DFT results

Compound & Space group & Case & Theory & Remark & Result \\
\hline
cubic VFe3 & No. 221 & - & WC & doubtful & lowest optical phonon at the zone centre (negative if imaginary) 219.8 cm⁻¹ \\
MgSc2SnO6 & R3 & at 8 GPa & DFT (PBEsol) & - & lowest optical phonon at the zone centre (negative if imaginary) 196.3 cm⁻¹; mean electronic relative permittivity 4.340; long-wavelength refractive index (mean over directions) 2.083; birefringence (extraordinary less ordinary index) -0.068 \\
tetragonal Ca2LaAlN & No. 123 & - & PET-MAD-S 1.6 (machine-learned potential) & - & lowest optical phonon at the zone centre (negative if imaginary) 60.78 cm⁻¹ \\
C15 NbCr2 & No. 227 & +1.6% uniaxial strain along [001], other dimensions held & hybrid DFT (HSE06) & - & lowest optical phonon at the zone centre (negative if imaginary) 191.3 cm⁻¹ \\